Computed values

When the reaction LaCl3(PMe3)* + 3 H* (on O) → La vacancy holding 3 H + LaCl3(PMe3)(g) at a top La atom (originally bonded to 6 O) on clean h-La$_2$O$_3$(0001) (surface unit cell of 1.20 nm²) is calculated with r²SCAN+rVV10 (remark: not checked against measurements; a state may be metastable), the desorption energy of the etching product is 4.66 eV.

When the reaction Al(acac)(CH3)2* → Al(CH3)2* + acac* on Co(0001) (acac: acetylacetonate) is calculated with r²SCAN+rVV10//rev-vdW-DF2 (remark: this method puts whole depositions too far uphill), the surface reaction energy ΔE, each adsorbate in its own cell is 0.58 eV.

When an O atom (bonded to 2 In and 2 Zn; 3.08 Å from the defect) at an O vacancy (charge +2; the missing O was bonded to 3 In and 1 Zn; nearest metals In at 2.0 Å, Zn at 2.2 Å, In at 2.4 Å, In at 2.5 Å and In at 3.5 Å) in a-InZnO (In:Zn = 1:1) is calculated with LAK on r²SCAN geometries (remark: such values missed their lab check; a learned potential made the glass), the ¹⁷O quadrupole coupling C_Q (eQV_zz/h) is 3.25 MHz.

When oxygen-vacancy–hydrogen complex near the interface of an amorphous La$_2$O$_3$ film on amorphous SiO$_2$ (distance from interface 1 into the amorphous La$_2$O$_3$: 3.1 Å) is calculated with HSE06 (remark: one site in one model), the integrated spin density in charge state +1 is 0.00 Bohr magnetons, the shortest bond length of the H atom, to La, charge state +1 is 2.355 Å and the net atomic charge on the H atom from IAO population analysis, charge state +1 is -0.32 e.

We ran r2SCAN on amorphous W$_4$N with one added Ga atom (inserted into the largest voids, then relaxed, average over sites) (remark: this method missed its lab check; a learned potential made the glass; the glass settled further at some sites; single hops understate the barrier to diffusion) and found that its E$_m$ of the easiest single hop is 1.43 eV and its E$_{sol}$ at the TS of the minimum-barrier hop (vs. bulk Ga) is 2.18 eV.

When SiCl$_4$ on the Si-terminated (110) surface of Mo$_3$Si precovered with 5.9 I/nm² (1.35 nm² surface supercell) is calculated with rev-vdW-DF2 (remark: this method missed its lab check on clean surfaces), the adsorption energy E$_{ads}$ (negative = bound) is -0.31 eV and the ΔE$_{ads}$ relative to the clean surface (positive = weaker adsorption) is 0.13 eV.

When HF-induced scission of the Si–O linkage of Si(OH)F$_2$-OH in the aqueous phase (3 extra explicit H2O, [etchant] = 1 M, associative pathway) is calculated with PBE0-D3(BJ)/SMD//B3LYP-D4 (remark: this method missed its lab check), the Gibbs energy change from the separated reactants to the first intermediate (adduct) at 25 °C is 13.3 kJ/mol, the ΔG(separated reactants → adduct Int2) at 25 °C is 13.0 kJ/mol and the ΔG(separated reactants → product complex) at 25 °C is 12.4 kJ/mol.

We ran B3LYP-D4/C-PCM on the third intermediate in the aqueous cleavage of the Ge-Ge bond of Ge(OH)2F-GeH3 (a cluster model of germanium) by OH⁻ (3 further explicit waters, etchant at 1 mol/L, associative path; at this point: with the bond broken and a new group on the center) and found that its Ge–Ge distance to the leaving group is 4.469 Å.

We ran transition-state theory on PBEsol on a single Al atom adsorbed on Ir(110) (remark: the same calculation in r2SCAN+rVV10 missed its lab check on barriers) and found that its hopping rate per path in the easiest direction at 25 °C is 9.9e+06 s⁻¹, its hopping rate per path in the easiest direction at 100 °C is 1.2e+08 s⁻¹, its hopping rate per path in the easiest direction at 250 °C is 2.2e+09 s⁻¹ and its hopping rate per path in the easiest direction at 400 °C is 1.1e+10 s⁻¹.

When an O atom (neighbours Ga at 1.87 Å (which has 4 O), Zn at 1.99 Å (4 O), Zn at 2.02 Å (4 O), Zn at 2.26 Å (3 O); 3.45 Å from the defect) at an O vacancy (charge 0; the missing O was bonded to 4 Zn; nearest metals Zn at 1.6 Å, Zn at 1.8 Å, Zn at 1.8 Å, Zn at 2.9 Å and Zn at 3.1 Å) in a-In–Ga–Zn–O with cation ratio In:Ga:Zn = 1:3:6 (1 eV smearing, energy calibration from the experimental ZnO peak position) is calculated with r²SCAN with a full core hole (remark: such values missed their lab check; a learned potential made the glass), the onset energy of the oxygen K-edge NEXAFS spectrum at the 0.25 Mb level is 532.21 eV, the O K-edge XAS intensity-weighted average energy (IWAE, 528–548 eV) is 538.44 eV and the X-ray energy at which the O K-edge absorption has its only peak is 536.6 eV.

When the band of the Mo-Cl stretch of Cl bonded to Mo (mixed with the Mo-S stretch of SH bonded to Mo; one mode per cell) at the reacting site after the step O-MoOCl3* + H2S → O-MoOCl2(SH)* + HCl (earlier: MoOCl4 binds at O-H and loses Cl as HCl) on (101) surface of α-cristobalite SiO$_2$ with 4.9 Q³ silanols/nm² (1.6 nm² supercell) is calculated with r²SCAN+rVV10 (remark: the product may have lower forms; less sure, as it couples to atoms that were held), the weight of the assigned motion in the band is 43 %.

When the surface reaction CH$_3$CH$_2$I_ads → CH$_2$CH$_2$I_ads + H_ads on Ru(0001) with 11.8 × 10¹⁴ cm⁻² of preadsorbed F (1.02 nm² surface supercell) is calculated with optB88-vdW//rev-vdW-DF2 (remark: the same calculation in rev-vdW-DF2 missed its lab check on clean surfaces' barriers; the barrier may be far too high, as the path may not begin at the reactant's lowest pose), the energy barrier for the surface reaction from the adsorbed initial state is 1.94 eV, the reverse activation barrier from the separately adsorbed products is 0.12 eV and the transition-state energy relative to the gas-phase reactant is 0.49 eV.

We ran RPBE on r²SCAN geometries on Sn on Si's site in ZrSi2 in Cmcm (the lowest of the inequivalent sites) (remark: not checked against measurements) and found that its solution energy of Sn relative to bulk Sn and bulk Si is 0.69 eV.

When the etch reaction ZrF4(s) + 3 HNMe2(g) → ZrF(NMe2)3(g) + 3 HF(g) of bulk ZrF$_4$ crystal in C2/c is calculated with r²SCAN+rVV10, the net reaction energy per atom removed is 6.14 eV.

When amorphous solid Ta$_{48}$Si$_{12}$C$_{40}$ (melt-quench model) is calculated with PBEsol (remark: some light atoms bonded to each other; a learned potential made the glass), the smallest distance between two silicon atoms is 2.32 Å, the minimum Si–C interatomic distance is 1.82 Å, the minimum Si–Ta interatomic distance is 2.42 Å, the smallest distance between two carbon atoms is 1.38 Å, the minimum C–Ta interatomic distance is 1.99 Å and the smallest distance between two tantalum atoms is 2.67 Å.

When the etch step (*N)2(*NH)SiF + CH3F(g) → (*N)2SiF2 + *NH(CH3) (CH3F breaking the Si-N back bond (to *NH)) on (0001) surface of β-Si$_3$N$_4$ terminated by F (6.0 nm⁻²) and NH (6.0 nm⁻²) (1.50 nm² supercell) is calculated with r²SCAN+rVV10 (remark: the path runs on past a lower adduct), the zero-point energy correction to the reaction energy relative to the separated reactants is 0.12 eV.

We ran r2SCAN on the $\mathrm{C_{Si}}$–$\mathrm{C_{Si}}$ complex in 4H-SiC (4H phase, q = +2, Si lattice site with 4 Si–C distances of 1.88–1.89 Å) (remark: such values missed their lab check; the frozen core may make Si's shifts 10 to 20% too large) and found that its initial-state Si 2p core-level binding-energy shift relative to the perfect crystal (single atom 2.4 Å from the defect center, lower value of the 2 inequivalent sites at that distance) is 0.87 eV, its initial-state ΔE$_B$(Si 2p) w.r.t. perfect crystal (one atom at r = 2.4 Å from defect center, higher-valued of 2 site types at this r) is 0.93 eV, its Si 2p binding energy shift relative to defect-free bulk in the initial-state approximation (single atom 3.8 Å from the defect centre) is 0.90 eV, its Si 2p binding energy shift relative to defect-free bulk in the initial-state approximation (single atom 3.9 Å from the defect centre) is 0.87 eV, its mean initial-state Si 2p binding energy shift of 2 atoms at 4.1 Å from the defect centre, relative to the pristine crystal is 0.59 eV and its Si 2p binding energy shift relative to defect-free bulk in the initial-state approximation (single atom 4.4 Å from the defect centre) is 0.87 eV.

When Mg on Ga's site next to interstitial Be in wurtzite GaN in P63mc (charge +1, Cs symmetry, local vibrational mode: the 6th highest of 8, in a phonon gap) is calculated with r2SCAN (remark: its lab check passed, but had no case like this), the ω$_{harm}$ is 469 cm-1.

We ran HISS on $\mathrm{Fe_{Y}}$ in cubic Y$_2$O$_3$ in Ia$\bar{3}$ (6-fold O-coordinated Y site, mean distance 2.28 Å, total magnetic moment 4 μB for q = -1 and 3 μB for q = -2, metastable configuration for q = -1) (remark: the host also self-traps holes; such values missed their lab check) and found that its photoluminescence linewidth at 0 K for recombination of a valence-band hole with the defect in charge state -2 is 0.52 eV.

When the gas-phase reaction Sn(CH$_3$)$_2$Cl$_2$ + HCl → Sn(CH$_3$)Cl$_3$ + CH$_4$ is calculated with ωB97M-V//ωB97X-D3(BJ), the Eckart tunneling correction factor for the highest transition state at 100 °C is 2.7, the Eckart tunneling correction factor for the highest transition state at 200 °C is 1.8, the Eckart tunneling correction factor for the highest transition state at 300 °C is 1.5 and the Eckart tunneling correction factor for the highest transition state at 400 °C is 1.3.

We ran PBEsol on HSE06 geometries on the $\mathrm{Ge_{Al}}$–$\mathrm{B_{Al}}$ complex in AlN (charge 0, spin 1/2, about C1 symmetry, nucleus: Ge with 4 N at 1.95 to 2.08 Å, part of the defect and with the most spin) (remark: this charge is never the stable one; the isotropic part lacks core polarization) and found that its ⁷³Ge Fermi contact hyperfine interaction is -543 MHz and its b(⁷³Ge) (hyperfine tensor with A∥ = a + 2b) is -6.10 MHz.

We ran transition-state theory on r²SCAN+rVV10 on one adsorbed nickel atom at a step with a triangular microfacet (B type) on the (111) surface of copper (remark: this method missed its lab check on barriers; only a scale, as the barrier is under 3 kT) and found that its adatom jump rate per path on the terrace at 25 °C is 2.7e+11 s⁻¹, its adatom jump rate per path on the terrace at 100 °C is 4.2e+11 s⁻¹, its adatom jump rate per path on the terrace at 250 °C is 6.7e+11 s⁻¹ and its adatom jump rate per path on the terrace at 400 °C is 8.6e+11 s⁻¹.

We ran r2SCAN on phosphorus interstitial migration in TaSi$_2$ in P6$_2$22 (P kick-out mechanism on the Si sublattice, rate-limiting saddle for [001] diffusion, 4 Si and 5 Ta around P, host Si relaxed off-site) and found that its net Bader charge of phosphorus is -1.23 e and its QTAIM atomic basin volume of P is 16.0 Å^3.

When CHC on Al/Cu-terminated θ-CuAl$_2$(101) is calculated with rev-vdW-DF2, the Bader charge on the adsorbate (net) is -2.50 e, the adsorption-induced work function shift Δφ for a surface area of 1.41 nm² per adsorbate is -0.14 eV and the harmonic ν$_{max}$ of the adsorbate is 2964 cm-1.